{"compound": "GaSb-I", "system": "S on the Sb site (SSb), in the q = +1 charge state", "method": "GGA-PBEsol", "remark": "the host's gap nearly or wholly closes in this functional", "isotropic on-site force constant of S [eV/Å²]": 5.1}